crystal & case & functional & remark & result \\
\hline
H-covered Si(001)-2×1, strained by −3.0% in its plane & reaction Ge2H6(g) + H* → GeH3* + GeH4(g) (exchange with a surface group; the two bonds swap partners) at a surface Si atom, 2.22 nm² slab cell & ωB97M-V//r2SCAN+rVV10 & not checked against measurements; a lower path may exist & forward reaction barrier from the adsorbed state 3.15 eV; transition-state energy relative to the separated reactants 2.72 eV; reverse activation barrier measured from the adsorbed final state 3.12 eV; effective energy barrier including the desorption step (largest climb from any state to any later state) 3.15 eV \\
amorphous SiO2 with 4.1 OH per nm² & etch step (*O)SiCl3 + HCl(g) + H2O(g) → *OH + H2O(g) + SiCl4(g) (HCl breaking the last Si-O back bond, with H2O as the proton's relay; once the site has reacted with 2 HCl), at the Si that starts bonded to O at 1.61, Cl at 2.01, Cl at 2.03 and Cl at 2.04 Å, whose 1.61 Å bond breaks, 1.45 nm² cell & HSE06-D3(BJ)//r2SCAN+rVV10 with a CCSD(T) cluster correction & r2SCAN+rVV10 missed its lab check on barriers; a proton is already shared or passed in the adsorbed state; one patch of a glass that a learned potential made; one site of one small amorphous model; the surface is metastable, as it has a lower form & ΔE‡ relative to the adsorbed reactants 1.29 eV; overall E_a (max. rise from any state to a later one, incl. desorption) 1.29 eV \\
bare W(110) surface & reaction MoCl4* → MoCl3* + Cl* (further dissociation; following MoCl5 → MoCl4* + Cl*; the grafted Mo is bonded to four W of the surface), 1.13 nm² slab cell & rev-vdW-DF2//r2SCAN+rVV10 & not checked against measurements & activation energy 0.07 eV \\
hydroxylated (0001) surface of α-Al2O3 with a bridging OH density of 15.3 nm⁻² & etch step *Al + *OH + HF(g) → *Al-F + H2O(g) (HF turning OH into H2O), lateral cell area of 1.37 nm² & r2SCAN+rVV10 & not checked against measurements; a lower path may exist & intrinsic barrier from the adsorbed state 2.04 eV; transition-state energy relative to the separated reactants 1.08 eV; reverse reaction barrier with the products still adsorbed 2.34 eV \\
Ge(001)-(2×1) with no spectator adsorbates around the reaction site & reaction CH3* + H* → CH4(g) (recombinative desorption) at the two atoms of one dimer (Ge-CH3 and Ge-H), 2.56 nm² slab cell & RPBE//r2SCAN+rVV10 & r2SCAN+rVV10 missed its lab check on barriers & activation energy 2.30 eV; reverse activation barrier measured from the adsorbed final state 1.78 eV \\
a-HfO2 slab with 6.7 surface OH per nm² & reaction [C5H7O2]* + Hf(NEtMe)4 → NEtMe* + [C5H7O2]Hf(NEtMe)3* (Hf(NEtMe)4 = tetrakis(ethylmethylamido)hafnium) at a full inhibitor layer of acetylacetone (enol) (bound by Hacac + OH* → C5H7O2* + H2O; 3.3 per nm²), lateral cell area: 1.19 nm² & rev-vdW-DF2//r2SCAN+rVV10 & not checked against measurements; a higher saddle may lie on the way; an unconfirmed saddle; crowded by its periodic images; one patch of a glass that a learned potential made & transition-state energy relative to the adsorbed state 2.59 eV \\
NH2/OH/NH-terminated amorphous Si2N2O (1.7, 3.4 and 3.4 groups/nm², respectively) & reaction N-H* + SiHCl3 → N-SiHCl2* + HCl, lateral cell area: 1.18 nm² & rev-vdW-DF2//r2SCAN+rVV10 & r2SCAN+rVV10 missed its lab check on barriers; includes a surface proton's move; its edge-sharing tetrahedra may be unusually reactive; one patch of a glass that a learned potential made; the slab has a lower form & transition-state energy relative to the adsorbed state 0.50 eV \\
bare TiN(100) surface & reaction Mo(NMe2)4 → C8H23MoN4* + H* (by C-H scission, on the surface's metal atoms; Mo(NMe2)4 = tetrakis(dimethylamido)molybdenum) at a full inhibitor layer of butanethiol (bound by BuSH → C4H9S* + ½ H2; 5.6 per nm²), less one molecule per cell,, lateral cell area: 1.78 nm² & r2SCAN+rVV10 & not checked against measurements; from a constrained structure, not a true saddle; its electronic state is in doubt; the inhibitors move aside, over an unknown barrier; the reference layer relaxed to a lower form & transition-state energy relative to the adsorbed state 3.84 eV \\
β-Si3N4(0001) with 6.0 NH2 and 6.0 NH per nm² & etch step (*N)2(*NH)Si(OH) + HF(g) → (*N)2(*NH)SiF + H2O(g) (HF replacing OH), 1.50 nm² cell & rev-vdW-DF2//r2SCAN+rVV10 & r2SCAN+rVV10 missed its lab check on barriers & ΔE‡ relative to the adsorbed reactants 1.62 eV; transition-state energy relative to the separated reactants 0.93 eV; E(TS) − E(adsorbed products) 1.61 eV \\
bare Mo(110) surface & reaction Hf(OtBu)4 → C16H35HfO4* + H* (by C-H scission; Hf(OtBu)4 = tetrakis(tert-butoxo)hafnium), lateral cell area: 1.54 nm² & r2SCAN+rVV10 & this method missed its lab check on barriers & transition-state energy relative to the adsorbed state 0.87 eV; transition-state energy relative to the separated reactants -2.36 eV \\
PSG with a 1:8 P:Si atomic ratio (modeled as Si32P4O74) & reaction P=O + NH3 → P(NH2)-OH of one molecule with one P=O bond, at one 1.45 Å bond chosen for a low-energy saddle point, where the P under attack has 4 O neighbours and the O of the double bond has 1 P & r2SCAN on r2SCAN+rVV10 geometries & barely checked against measurements; the glass is a bond-switching model; other bonds change too; probably about 0.2 eV too low, to judge by coupled cluster on molecules; includes the molecule's move from another atom, where it may react more easily & transition-state energy above the molecule's lowest state beside the bond 1.63 eV \\
fluorinated bixbyite In2O3(111), F areal density 3.4 × 10¹⁴ cm⁻² & ligand transfer F* + SiCl2(CH3)2 → Cl* + SiFCl(CH3)2, which hands Cl to a top In atom (originally bonded to 3 O and 3 F), lateral cell area of 1.78 nm² & r2SCAN+rVV10 & this method missed its lab check on barriers & intrinsic barrier from the adsorbed state 0.78 eV; transition-state energy relative to the separated reactants 0.30 eV; reverse reaction barrier with the products still adsorbed 1.65 eV; overall activation barrier including product desorption (maximum energy increase from any state to a subsequent one) 0.78 eV \\
clean AlAs (110) & reaction Mg(C5H5)2(g) → MgC5H5* + C5H5* (dissociative adsorption; MgC5H5 goes to the As atom and C5H5 to the Al atom) at two bonded surface atoms (bare Al and bare As), 1.36 nm² slab cell & HSE06-D3(BJ)//r2SCAN+rVV10 & r2SCAN+rVV10 missed its lab check on barriers; the saddle covers only part of the step & forward reaction barrier from the adsorbed state 0.07 eV; transition-state energy relative to the separated reactants -1.16 eV \\
bare Cu(111) surface & reaction BuCCH → C6H9* + H* (by C-H scission; BuCCH = 1-hexyne), lateral cell area: 0.88 nm² & rev-vdW-DF2//r2SCAN+rVV10 & r2SCAN+rVV10 missed its lab check on barriers & transition-state energy relative to the adsorbed state 1.58 eV; transition-state energy relative to the separated reactants 0.03 eV \\
bare AlN(10-10) & reaction SiMe3(NMe2) → SiMe3* + NMe2* (dissociative adsorption), 0.93 nm² cell & r2SCAN+rVV10 & this method missed its lab check on barriers & forward reaction barrier from the adsorbed state 0.33 eV; transition-state energy relative to the separated reactants -1.58 eV; backward reaction barrier 1.07 eV \\
bare Ir(111) surface & reaction aniline → NHPh* + H* (by N-H scission), lateral cell area: 1.02 nm² & rev-vdW-DF2//r2SCAN+rVV10 & r2SCAN+rVV10 missed its lab check on barriers & transition-state energy relative to the adsorbed state 0.98 eV; transition-state energy relative to the separated reactants -1.43 eV \\
Si0.5Ge0.5(100)-(2×1), with one Cl on each dimer atom & etch step (*Ge)(*GeCl)(*Si)SiCl + HCl(g) → (*GeCl)(*Si)SiCl2 + *GeH (HCl breaking the Si-Ge back bond), lateral cell area of 1.22 nm² & rev-vdW-DF2//r2SCAN+rVV10 & r2SCAN+rVV10 missed its lab check on barriers; one random arrangement of the alloy & intrinsic barrier from the adsorbed state 1.51 eV; transition-state energy relative to the separated reactants 1.36 eV; backward reaction barrier 1.09 eV; maximum energy climb along the reaction path, from any state to a later one 1.51 eV \\
bare Co(0001) surface & reaction C2H3O2* → CH3* + CO2 at a full inhibitor layer of acetic acid (bound by AcOH → C2H3O2* + ½ H2; 6.8 per nm²), lateral cell area: 1.47 nm² & RPBE//r2SCAN+rVV10 & r2SCAN+rVV10 missed its lab check on layers' densities and losses; other bonds change too & activation barrier 2.81 eV; reaction energy ΔE, products in the adsorbed state 2.15 eV; overall reaction energy to the desorbed, non-interacting products 0.51 eV; energy cost of desorbing the volatile by-product -1.64 eV \\
amorphous HfOF2 model & ligand transfer F* + AlCl(CH3)2 → CH3* + AlFCl(CH3), which hands CH3 to a top Hf atom (originally bonded to 6 F), lateral cell area of 1.39 nm² & r2SCAN+rVV10 & this method missed its lab check on barriers; a higher saddle may lie on the way; a lower path may exist; one site of one small amorphous model; the barrier may be largely the molecule's release from another site & intrinsic barrier from the adsorbed state 1.21 eV; transition-state energy relative to the separated reactants -0.80 eV; reverse reaction barrier with the products still adsorbed 1.38 eV; overall activation barrier including product desorption (maximum energy increase from any state to a subsequent one) 2.58 eV \\
amorphous Ta2O5 with 4.7 OH per nm² & reaction Hf(OtBu)4 → Hf(OtBu)3* + OtBu* (Hf(OtBu)4 = tetrakis(tert-butoxo)hafnium), 1.27 nm² cell & r2SCAN+rVV10 & this method missed its lab check on barriers; crowded by its periodic images; one patch of a glass that a learned potential made; the slab has a lower form & transition-state energy relative to the adsorbed state 0.66 eV; transition-state energy relative to the separated reactants -1.76 eV \\
bare wurtzite ZnO(10-10) & reaction HfCl3* → HfCl2* + Cl* (further dissociation; following HfCl4 → HfCl3* + Cl*; the grafted Hf is bonded to three O of the surface), 1.34 nm² cell & RPBE//r2SCAN+rVV10 & not checked against measurements & activation energy 0.16 eV; backward reaction barrier 0.51 eV \\
W native oxide, modeled as a-WO3 with 4.1 OH/nm² & reaction Ru(cymene)(chd) → C16H21Ru* + H* (by C-H scission; Ru(cymene)(chd) = (1,3-cyclohexadiene)(p-cymene)ruthenium), lateral cell area: 1.46 nm² & optB88-vdW//r2SCAN+rVV10 & r2SCAN+rVV10 missed its lab check on barriers; a lower path may exist; an electron probably moves on adsorption; one patch of a glass that a learned potential made; the adsorbed molecule is an ion & transition-state energy relative to the adsorbed state 1.63 eV \\
RuAl(110) with 4.0 bromine atoms per square nanometre on the terrace & etch step *AlBr2 + *Br → AlBr3(g) (the Al is an adatom, and takes Br from the terrace), lateral cell area of 1.00 nm² & RPBE//r2SCAN+rVV10 & not checked against measurements; its electronic state is in doubt; r2SCAN+rVV10's magnetism here may be an artefact & activation energy 0.20 eV; reverse reaction barrier with the products still adsorbed -0.04 eV; overall activation barrier including product desorption (maximum energy increase from any state to a subsequent one) 1.04 eV \\
bare Si(001)-2×1 surface with one As atom occupying the closest equivalent top-layer position that has no bond to the site & reaction SiH2Cl2(g) → SiHCl2* + H* (dissociative adsorption) at the two atoms of one dimer (bare Si and bare Si), 2.36 nm² slab cell & RPBE//r2SCAN+rVV10 & r2SCAN+rVV10 missed its lab check on barriers & forward reaction barrier from the adsorbed state 0.27 eV; transition-state energy relative to the separated reactants 0.40 eV; backward reaction barrier 2.08 eV; overall barrier height, largest energy difference between any state and a later, higher one 0.40 eV \\
GaN(10-10) with all outermost Ga and N atoms singly capped by F and H respectively & etch step *NH + HF(g) → F (on 1 Ga) + *NH-H (HF splitting its H-F bond), periodic slab with a lateral area of 0.99 nm² & HSE06-D3(BJ)//r2SCAN+rVV10 & not checked against measurements & ΔE‡ relative to the adsorbed reactants 1.86 eV; transition-state energy relative to the separated reactants 1.32 eV; ΔE‡_rev 0.40 eV \\
unmodified anatase TiO2(001) & etch step CF4(g) → CF3 (on 1 O and 1 Ti) + F (on 1 Ti) (CF4 breaking its C-F bond), lateral cell area of 1.28 nm² & HSE06-D3(BJ)//r2SCAN+rVV10 & not checked against measurements; a higher saddle may lie on the way; the saddle covers only a later part of the step & intrinsic barrier from the adsorbed state 1.82 eV; transition-state energy relative to the separated reactants 1.64 eV; maximum energy climb along the reaction path, from any state to a later one 1.82 eV \\
4H-SiC(000-1) slab with the remaining surface sites capped by H atoms & reaction CH3* + H* → CH2* + H2(g) (elimination from an adsorbed fragment; the group's H leaves with the other site's H) at two neighbouring top atoms (C-CH3 and C-H), periodic cell with a 0.98 nm² cross section & RPBE//r2SCAN+rVV10 & not checked against measurements & activation energy 3.98 eV; E(TS) − E(adsorbed products) 0.23 eV \\
amorphous-phase GeS2 & reaction Ge-S + H2O → Ge-OH + H-S of one molecule with one Ge-S bond, representative scissile bond of 2.23 Å, attacked Ge center 4-fold coordinated by S, departing S 2-fold by Ge with a bond angle of 109° & r2SCAN+rVV10 & barely checked against measurements; a learned potential made the glass; other bonds change too; probably about 0.2 eV too low, to judge by coupled cluster on molecules; includes the molecule's move from another atom, where it may react more easily & transition-state energy above the molecule's lowest state beside the bond 1.04 eV \\
otherwise H-terminated diamond (111) surface & reaction C2H2(g) → C2H2* (addition to dangling bonds; one C atom bonds to each site) at two neighbouring top atoms (bare C and bare C), 0.88 nm² slab cell & r2SCAN+rVV10 & this method missed its lab check on barriers; a spin crossing wasn't calculated; its electronic state is in doubt & forward reaction barrier from the adsorbed state 0.04 eV; backward reaction barrier 4.15 eV; overall barrier height, largest energy difference between any state and a later, higher one 0.04 eV \\
clean InN (11-20) & reaction Zn (adatom) + In (top layer) → Zn (top layer) + In (adatom) (an adatom's exchange into the top layer), 1.40 nm² slab cell & rev-vdW-DF2//r2SCAN+rVV10 & not checked against measurements & activation energy 1.20 eV; backward reaction barrier 1.66 eV \\